Simulation summary

Calculations on the aqueous [PtBr(H2O)3]⁺ ion (square planar, singlet) with B3LYP-D4/C-PCM with no outer waters yield a bond distance R(Pt–Br) of 2.427 Å, a d_min(Pt–OH2) of 2.045 Å and a d_max(Pt–OH2) of 2.114 Å.